Simulation summary

bare a-Al₂O₃, Cl atom (bonded to Si) of intact adsorbed SiH2Cl2, coverage 0.90 per nm² | HSE06 ΔSCF on r2SCAN+rVV10 geometries (remark: not checked against measurements; one small patch, and a learned potential made the glass; at best metastable, as a reacted form is lower) | Cl 2p3/2 BE shift (reference: Cl attached to Si in SiH₂Cl₂ vapor) 0.01 eV